First-principles data

the reaction CH3CH2I* → C2H5* + I* on Rh(111) precovered with 1.9 (Cp) per nm², 1.57 nm² cell | rev-vdW-DF2 (remark: this method missed its lab check on clean surfaces' barriers; the clean surface's cell may differ in width) | ΔE_a,app (covered − clean), with gas-phase reference states: 0.19 eV
reaction Ru(Me-amd)2(CO)2* → Ru(CH3NC(CH3)NCH2)(Me-amd)(CO)2* + H* on Ru(0001) precovered with 10.1 H per nm², 1.59 nm² cell, Me-amd: N,N'-dimethylacetamidinate | rev-vdW-DF2 (remark: this method missed its lab check on clean surfaces' barriers; a stray imaginary mode, so a lower structure may lie near; the search may have missed a lower arrangement of the layer; the clean surface was searched harder than the layer) | ΔE_a,app (covered − clean), with gas-phase reference states: 1.29 eV